Simulation summary

ScZn3C2 (space group P6/mmm), on the lattice of LaZn3C2
functional: DFT (PBEsol)
remark: doubtful
density of states within about 0.2 eV of the Fermi energy: 0.416 states/eV per atom

Ti4ZnGeC2 (space group P-6m2), +2% biaxial strain in the (10-10) plane, other dimensions held
functional: DFT (PBE)
density of states within about 0.2 eV of the Fermi energy: 0.500 states/eV per atom
ΔE vs. the undeformed cell: 10.17 meV atom⁻¹
mean in-plane stress σ∥ (positive = tensile): 6.004 GPa

NiGe (space group Pmmn, orthorhombic)
functional: RPBE
density of states within about 0.2 eV of the Fermi energy: 0.332 states/eV per atom
average Fermi velocity: 5.625 10⁵ m/s

CoFe (space group P-6m2, hexagonal)
functional: DFT (PBEsol)
remark: doubtful: a missing or small moment may come from starting with too little spin, or none
density of states within about 0.2 eV of the Fermi energy: 1.737 states/eV per atom
average Fermi velocity: 2.552 10⁵ m/s

Ru2TaSn (space group Fm-3m, cubic)
functional: DFT (PBEsol)
density of states within about 0.2 eV of the Fermi energy: 1.142 states/eV per atom
average Fermi velocity: 2.137 10⁵ m/s

CSi3 (space group P-4m2, tetragonal)
functional: DFT-LDA
density of states within about 0.2 eV of the Fermi energy: 0.142 states/eV per atom

NbSSe (space group P-3m1, trigonal)
functional: PBE+D3(BJ)
density of states within about 0.2 eV of the Fermi energy: 0.884 states/eV per atom

NbZrN2 (space group P-6m2)
functional: DFT (PBE)
density of states within about 0.2 eV of the Fermi energy: 0.393 states/eV per atom
average Fermi velocity: 4.154 10⁵ m/s

MoNbN2 (space group R-3m, rhombohedral)
functional: LAK
density of states within about 0.2 eV of the Fermi energy: 0.668 states/eV per atom
average Fermi velocity: 5.344 10⁵ m/s

HgCoOSe (space group P3m1, trigonal)
functional: MS2
remark: not the ground state
density of states within about 0.2 eV of the Fermi energy: 0.522 states/eV per atom
average Fermi velocity: 4.885 10⁵ m/s
spin polarisation near the Fermi level: 15.78 %
maximum site-projected spin moment: 2.123 μ_B

LuVMo2 (space group P2/m), on the lattice of ScVMo2
functional: DFT (PBE)
density of states within about 0.2 eV of the Fermi energy: 0.995 states/eV per atom
average Fermi velocity: 3.839 10⁵ m/s

LaCo2B2 (space group I4/mmm, tetragonal), biaxially strained by +0.8% in the (001) plane
functional: r2SCAN meta-GGA
density of states within about 0.2 eV of the Fermi energy: 0.407 states/eV per atom
ΔE vs. the undeformed cell: 1.731 meV atom⁻¹
mean in-plane stress σ∥ (positive = tensile): 2.676 GPa

1T-TiSe2 (space group P-3m1, trigonal), biaxially strained by +1% in the (0001) plane
functional: r2SCAN meta-GGA
density of states within about 0.2 eV of the Fermi energy: 0.228 states/eV per atom
average Fermi velocity: 3.677 10⁵ m/s

Sn5Bi3 (space group R3m, rhombohedral)
functional: DFT (PBE)
density of states within about 0.2 eV of the Fermi energy: 0.507 states/eV per atom

TiWCr2C2 (space group P4mm, tetragonal), under uniaxial strain of -0.75% in the [110] direction
functional: DFT-LDA
density of states within about 0.2 eV of the Fermi energy: 0.607 states/eV per atom

TiInN2 (space group C2/m, monoclinic), +1% strain along the [010] axis, no transverse cell relaxation
functional: DFT (PBEsol)
density of states within about 0.2 eV of the Fermi energy: 0.424 states/eV per atom